DFT results

Crystal  Space group  System  Functional  Result
orthorhombic ZrRh6Au2  Immm  -  r2SCAN meta-GGA  DOS within ~0.2 eV of EF 1.124 states/eV per atom
tetragonal VCuAl  P4/nmm  -1.5% equibiaxial strain in (100)  DFT (PBEsol)  computed band-gap energy 0.00 eV
orthorhombic Zr6MnAu  Fmmm  -  MACE-MPA-0 (machine-learned potential)  mean atomic volume 21.0 Å3/atom
rhombohedral CaTiCl6  R-3  -  TPSSh  mean atomic volume 26.8 Å3/atom